First-principles data

Formula, System, Functional, Remark, Result
(101)-oriented alpha-cristobalite SiO2 with a silanol number of 4.9 OH/nm2 (all single silanols), "reaction O-AlMe(OiPr)* + NH2 → O-AlMe(OCMe2)* + NH3 (hydrogen abstraction by a radical; following O-H* + AlMe2(OiPr) → O-AlMe(OiPr)* + CH4; the grafted Al is bonded to one O and one OH of the surface), cell area 1.63 nm²", r2SCAN+rVV10, the saddle may be that of another motion; charges from the smooth valence density, AIM charge of the reacting C atom in the transition structure 0.61 e; AIM charge of the reacting H atom in the transition structure -0.07 e; AIM charge of the reacting N atom in the transition structure -0.88 e
"aqueous cleavage of the Si-H bond of SiH-H on an edge of a ten-atom cage cut from silicon and capped with H, as on a (100) face (a cluster model of silicon) by OH⁻ with N(CH3)4⁺", "with 3 extra water molecules treated explicitly, 1 mol L⁻¹ preassembled etchant, via an associative pathway", r2SCAN-D4/SMD//B3LYP-D4, "this method missed its lab check; B3LYP-D4 and ωB97M-V disagree, so the saddle may be misplaced", Gibbs energy of activation at 25 °C taken as the largest increase from the reactants or any preceding minimum 54.5 kJ/mol; base-10 logarithm of the per-bond Eyring rate in s⁻¹ at 25 °C and a pre-associated etchant concentration of 1 mol L⁻¹ 3.2
gas-phase insertion reaction of SiHCl with AlF3 giving Al(SiHClF)F2, -, transition-state theory with Eckart tunneling on CCSD(T)//ωB97X-D3(BJ), "the same calculation in ωB97M-V missed its lab check on rates; in ωB97M-V at 300 °C it's limited by collisions, so only an upper bound; overstated, as the saddle lies below the reactants; may be far slower at low pressure", log10 of the high-pressure-limit rate constant (cm³ molecule⁻¹ s⁻¹) at 100 °C -9.4; log10 of the high-pressure-limit rate constant (cm³ molecule⁻¹ s⁻¹) at 200 °C -9.4; log10 of the high-pressure-limit rate constant (cm³ molecule⁻¹ s⁻¹) at 300 °C -9.4; log10 of the high-pressure-limit rate constant (cm³ molecule⁻¹ s⁻¹) at 400 °C -9.4
amorphous InGaZnO4, "O atom (bonded to 1 In, 1 Ga and 1 Zn; 3.39 Å from the defect) at an O vacancy holding one H (charge -1; as H on metal; the missing O was bonded to 3 In; nearest metals In at 1.7 Å, In at 1.8 Å, In at 2.2 Å, Zn at 3.1 Å and In at 3.2 Å)", r2SCAN, "such values missed their lab check; a learned potential made the glass; it may ionize in a larger cell; metals trap two of the electrons, and in HSE06 such forms are almost never as stable as charge +1", ¹⁷O quadrupolar coupling constant C_Q 4.28 MHz; quadrupole asymmetry parameter η 0.68
short-circuited TiN(111)/Pca2_1-Hf0.5Zr0.5O2(001)/TiN(111) heterostructure with each electrode terminated by its N plane, "8 cation planes thick, ordered alloy, rock-salt TiN strained to fit the film, abrupt single-domain model, polarization counted from cubic fluorite, with 1 O added for each outermost cation at its top interface, at the top electrode", RPBE on r2SCAN+rVV10 geometries, the same calculation in r2SCAN+rVV10 missed its lab check; an electrode reconstructed; sensitive to spin; includes any change in the interface's bonding, ΔΦB for electrons (P away from electrode − P toward electrode) 1.39 eV
wurtzite Zn0.67Mg0.33O with In on 4.17% of the cation sites and compensating vacancies on 2.08% of the cation sites, "stress-free, one quasi-random Zn29Mg16In2O48 cell", HSE06, not checked against measurements, "static dielectric tensor component ε11 = ε22 at constant strain (3 ∥ c) 7.11; static dielectric constant parallel to c at constant strain, ε∥^S 10.24"
hydroxyl-covered monoclinic HfO2(001) with a bridging OH density of 7.6 × 10¹⁴ cm⁻², "surface Hf atom (bonded to 6 O; 1.5 Å below the adsorbate-free surface's top heavy atom) beside reacted Zr(NMe2)4 (turned into C8H26N4Zr (with H2 from the slab, on O)), 0.95 nm⁻² coverage", r2SCAN ΔSCF on r2SCAN+rVV10 geometries, "its lab check passed, but had no case like this; other products may be lower; less sure for a transition metal in a compound", "Hf 4f7/2 BE shift from the substrate signal -0.33 eV; Hf 4f7/2 CLS in the initial-state approximation, relative to the substrate peak -0.43 eV; core-hole screening contribution to the Hf 4f7/2 BE shift relative to the substrate signal 0.10 eV"
a single W adatom on Os(0001), -, r2SCAN+rVV10, -, "d(ad–Os), shortest, most stable site 2.39 Å; vertical adatom height in the most favourable adsorption site, referenced to the clean surface's outermost atom 1.79 Å; Bader charge in the ground-state adsorption site 0.55 e; adatom local spin magnetic moment, magnitude, by Hirshfeld analysis at the energetically most favorable site 0.00 Bohr magnetons; ΔE_hcp-fcc -0.466 eV"
bare Al(111) slab, "C atom (in C3NiO3; bonded to O and Ni; one of 3 alike) of the adsorbed product of the step Ni(CO)4 → Ni(CO)3* + CO*, 0.91 nm⁻² coverage", PBEsol ΔSCF on r2SCAN+rVV10 geometries, not checked against measurements; the product may have lower forms, "C 1s CLS with the bare substrate's work function added, vs. gaseous Ni(CO)4 (C site bonded to O and Ni) -3.41 eV"
amorphous InGaZnO_x (In/Ga/Zn molar ratio 5/1/3), "O atom (of a hydroxyl; neighbours Zn at 2.15 Å (which has 4 O), In at 2.22 Å (6 O), Zn at 2.33 Å (5 O); H at 0.968 Å; 0.97 Å from the defect) at interstitial H (charge -1; as a hydroxyl; nearest metals Zn at 2.5 Å, Zn at 2.8 Å, In at 2.8 Å, In at 2.8 Å and Zn at 2.8 Å)", HSE06 on r2SCAN geometries, "such values missed their lab check; a learned potential made the glass; it may ionize in a larger cell; metals trap two of the electrons, and in HSE06 such forms are almost never as stable as charge +1; includes a lasting rearrangement of the glass", ¹⁷O quadrupolar coupling constant C_Q -7.15 MHz; quadrupole asymmetry parameter η 0.06
Bi segregated to the coincidence interface between Cu(001) and TiN(001), "0.83 nm² of interface per solute atom, surface cell ratio 13:9, relative rotation 33.7°, residual TiN strain 1.5% / 1.5%", r2SCAN, "not checked against measurements; an idealized interface, with no sites tried inside the TiN", min E_seg vs. substitutional solute in bulk Cu (E_seg < 0: segregation favored) -1.29 eV
gaseous Te(NMe2)(OH), name: (dimethylamido)(hydroxo)tellurium, binary-encounter-Bethe (BEB) theory on G0W0 levels//ωB97X-D3(BJ), not checked against measurements, electron impact energy at maximum σ_ion 70 eV
diamond (C), "point defect Pt_C, charge -2, spin 1, about C3v symmetry, nucleus: C with 4 C at 1.51 to 1.55 Å, 4.01 Å from the atom with the most spin, mean of 3 alike", HSE06, the ground state is unsure, ¹³C hyperfine A-tensor eigenvalue closest to zero 8.55 MHz; A(¹³C) principal value (second largest in magnitude) 8.62 MHz; largest-magnitude principal component of the carbon-13 HFC tensor 11.1 MHz; core spin-polarisation contribution to the ¹³C Fermi contact term -0.59 MHz
ZrO2 in the polar orthorhombic Pca2_1 phase, "(101) film, 0% biaxial strain, homogeneous switching via the tetragonal phase", LDA, not checked against measurements, ΔEsw (switching barrier) 40.2 meV per formula unit; spontaneous polarization Ps (half the switched charge along c) 56.4 μC/cm2
amorphous In-Ga-Zn oxide (In:Ga:Zn = 1:3:2), "O atom (neighbours Zn at 1.94 Å (which has 4 O), Zn at 2.01 Å (4 O), Zn at 2.06 Å (4 O), In at 2.17 Å (6 O)), defect-free, quenched sample 8", r2SCAN ΔSCF, not checked against measurements; a learned potential made the glass, O 1s core-level binding energy shift relative to the O average in the defect-free film -0.42 eV
interstitial O2 molecule in a-InZnO with In:Zn = 1:1, averaged over sites lining the voids, r2SCAN, "a learned potential made the glass; not checked against measurements, and a related check on crystals missed", (0/2-) level's depth below the conduction band minimum 0.16 eV